Calculated properties

At the PET-OMAD-S (machine-learned potential) level, a titanium monosilicide(010) slab (Cmmm) (16.8 Å film) shows a surface energy of 1.27 J/m2. According to r2SCAN, the (10-10) surface of ZnGeN2 (R-3m) (5.1 Å film) has a work function of 5.49 eV.